First-principles data

reaction SbClBr2(g) → SbClBr(g) + Br(g) / ωB97M-V//ωB97X-D3(BJ) (remark: not checked against measurements) / BDE at 0 K: 2.66 eV